{"compound": "InTe (indium monotelluride)", "space_group": "C2/m, #12", "system": "(010) surface, 6.7 Å film", "method": "PBEsol", "surface energy [J/m²]": 0.46}
{"compound": "Ca2SnGe", "system": "(010) film, about 9 Å thick (on the ordered crystal's own axes)", "method": "PBEsol", "work function [eV]": 3.49}
{"compound": "α-germanium monoselenide", "system": "2D form, 3 layers", "method": "rVV10", "mean distance to the nearest neighbour [Å]": 2.602, "height between the outermost atoms [Å]": 13.91, "mean spacing of the layers [Å]": 5.634}
{"compound": "ScCl3 (scandium(III) chloride)", "space_group": "R-3, #148", "system": "2D form, 2 layers", "method": "LDA", "electron affinity [eV]": 4.55}
{"compound": "SrZrO2", "space_group": "R3m", "method": "r2SCAN+rVV10", "remark": "doubtful: it includes the strain energy of another functional's geometry", "energy of formation [eV per atom]": -2.70}
{"compound": "intermetallic LuPdIn", "space_group": "P-62m, #189", "system": "tin substitutional on indium (Sn_In), 16.7% Sn", "method": "PBEsol", "density of states within about 0.4 eV of the Fermi level [states/eV per atom]": 0.513}
{"compound": "YbTlSSe (11-20)", "space_group": "R3m, #160", "system": "8.4 Å film", "method": "PBE", "remark": "4f levels left out", "electron affinity [eV]": 4.09}
{"compound": "vacancy-ordered double perovskite potassium bromoplatinate (111)", "space_group": "Fm-3m, #225", "system": "12.2 Å film", "method": "r2SCAN+rVV10", "ionization potential [eV]": 6.60}
{"compound": "ordered Hg0.75Mg0.125Zn0.125S0.75Se0.25", "space_group": "Cm, #8", "method": "PBEsol", "energy of formation [eV per atom]": -0.38}
{"compound": "InGa2P3", "space_group": "Imm2", "system": "(010) surface, 11.8 Å film", "method": "PBE", "remark": "doubtful: it includes the strain energy of another functional's geometry", "surface energy [J/m²]": 0.70}
{"compound": "CdCl2 (cadmium(II) chloride)", "space_group": "C2/m, #12", "system": "zinc substitutional on cadmium (Zn_Cd), 1 in 12", "method": "rev-vdW-DF2", "lattice constant a [Å]": 6.635, "lattice constant b [Å]": 3.831, "lattice constant c [Å]": 6.211, "mean distance from the doped site to its 6 nearest neighbours [Å]": 2.503, "change in volume per atom [%]": -1.237}
{"compound": "L12 Fe3Pt", "space_group": "Pm-3m", "system": "neutral Pt vacancy, 32-atom cell, Fe-rich", "method": "PBEsol", "defect formation energy [eV]": 2.77}